## tetragonal P42/nmc Hf0.5Zr0.5O2 with Ge substituting 6.25% of the cations, clamped to the polar phase's (111) plane at 0% biaxial strain, in its own lowest orientation, one quasi-random Hf15Zr15Ge2O64 cell
DFT (r2SCAN) results
remark: not checked against measurements; the tetragonal cell is distorted, and is tetragonal only on average
smallest of the three pseudocubic lattice parameters: 5.056 Å
pseudocubic lattice parameter b_pc, with a_pc ≤ b_pc ≤ c_pc: 5.083 Å
maximum pseudocubic lattice parameter: 5.260 Å

## monoclinic (P21/c) ZrO2 with Se on 6.25% of the anion sites, stress-free, Zr32O60Se4 cell
hybrid DFT (HSE06) results
remark: not checked against measurements
smallest of the three pseudocubic lattice parameters: 5.257 Å
pseudocubic lattice parameter b_pc, with a_pc ≤ b_pc ≤ c_pc: 5.282 Å
maximum pseudocubic lattice parameter: 5.285 Å

## monoclinic Hf0.5Zr0.5O2 of space group P21/c doped with Al (12.5% of cation sites) and Ge (6.25% of cation sites), compensated by vacancies on 3.12% of O sites, stress-free, one quasi-random Hf13Zr13Al4Ge2O62 cell
DFT (r2SCAN) results
remark: not checked against measurements
smallest of the three pseudocubic lattice parameters: 5.097 Å
pseudocubic lattice parameter b_pc, with a_pc ≤ b_pc ≤ c_pc: 5.113 Å
maximum pseudocubic lattice parameter: 5.295 Å

## P42/nmc tetragonal Hf0.5Zr0.5O2, Pb on 6.25% of cation sites, compensating O vacancies on 3.12% of O sites, stress-free, one quasi-random Hf15Zr15Pb2O62 cell
DFT-PBEsol results
remark: not checked against measurements; the tetragonal cell is distorted, and is tetragonal only on average
smallest of the three pseudocubic lattice parameters: 5.111 Å
pseudocubic lattice parameter b_pc, with a_pc ≤ b_pc ≤ c_pc: 5.119 Å
maximum pseudocubic lattice parameter: 5.168 Å

## tetragonal P42/nmc ZrO2 with Ce substituting 12.5% of the cations, clamped to the polar phase's (111) plane at -2% biaxial strain, in its own lowest orientation, one quasi-random Zr28Ce4O64 cell
DFT (LDA) results
remark: not checked against measurements
smallest of the three pseudocubic lattice parameters: 5.052 Å
pseudocubic lattice parameter b_pc, with a_pc ≤ b_pc ≤ c_pc: 5.061 Å
maximum pseudocubic lattice parameter: 5.130 Å

## P42/nmc tetragonal ZrO2, Mg on 3.12% of cation sites, compensating O vacancies on 1.56% of O sites, clamped to the polar phase's (001) plane at 0% biaxial strain, in its own lowest orientation, one quasi-random Zr31MgO63 cell
DFT (r2SCAN) results
remark: not checked against measurements
smallest of the three pseudocubic lattice parameters: 5.070 Å
pseudocubic lattice parameter b_pc, with a_pc ≤ b_pc ≤ c_pc: 5.089 Å
maximum pseudocubic lattice parameter: 5.277 Å

## monoclinic P21/c Hf0.5Zr0.5O2 co-doped with Sc (12.5%) and Ta (12.5%) on the cation sublattice, stress-free, one quasi-random Hf12Zr12Sc4Ta4O64 cell
r2SCAN+rVV10 results
remark: not checked against measurements
smallest of the three pseudocubic lattice parameters: 5.081 Å
pseudocubic lattice parameter b_pc, with a_pc ≤ b_pc ≤ c_pc: 5.181 Å
maximum pseudocubic lattice parameter: 5.248 Å

## vacancy-compensated Lu-doped ZrO2 (monoclinic, P21/c) with 12.5% Lu on cation sites and 3.12% vacancies on O sites, stress-free, one quasi-random Zr28Lu4O62 cell
DFT-PBEsol results
remark: not checked against measurements
smallest of the three pseudocubic lattice parameters: 5.164 Å
pseudocubic lattice parameter b_pc, with a_pc ≤ b_pc ≤ c_pc: 5.224 Å
maximum pseudocubic lattice parameter: 5.303 Å

## antipolar orthorhombic (Pbca) Hf0.5Zr0.5O2 with Al on 6.25% of the cation sites, compensating vacancies on 1.56% of the O sites and uncompensated vacancies on 1.56% of the O sites, stress-free, one quasi-random Hf15Zr15Al2O62 cell
DFT-PBEsol results
remark: not checked against measurements
smallest of the three pseudocubic lattice parameters: 4.989 Å
pseudocubic lattice parameter b_pc, with a_pc ≤ b_pc ≤ c_pc: 5.040 Å
maximum pseudocubic lattice parameter: 5.203 Å

## tetragonal (P42/nmc) ZrO2 with Y on 6.25% of the cation sites and compensating vacancies on 1.56% of the O sites, with the dopants filling adjacent cation planes in turn, normal to the polar phase's c axis, stress-free, Zr30Y2O63 cell
DFT (r2SCAN) results
smallest of the three pseudocubic lattice parameters: 5.108 Å
pseudocubic lattice parameter b_pc, with a_pc ≤ b_pc ≤ c_pc: 5.112 Å
maximum pseudocubic lattice parameter: 5.210 Å

## ZrO2 + 3.12 at.% Gd + 3.12 at.% Nb (cation basis), orthorhombic Pbca, antipolar, stress-free, one quasi-random Zr30GdNbO64 cell
DFT (LDA) results
remark: not checked against measurements
smallest of the three pseudocubic lattice parameters: 4.992 Å
pseudocubic lattice parameter b_pc, with a_pc ≤ b_pc ≤ c_pc: 5.036 Å
maximum pseudocubic lattice parameter: 5.215 Å

## monoclinic (P21/c) ZrO2 with La on 12.5% of the cation sites and compensating vacancies on 3.12% of the O sites, clamped to the polar phase's (001) plane at -2% biaxial strain, in its own lowest orientation, one quasi-random Zr28La4O62 cell
DFT (LDA) results
remark: not checked against measurements
smallest of the three pseudocubic lattice parameters: 4.992 Å
pseudocubic lattice parameter b_pc, with a_pc ≤ b_pc ≤ c_pc: 5.099 Å
maximum pseudocubic lattice parameter: 5.406 Å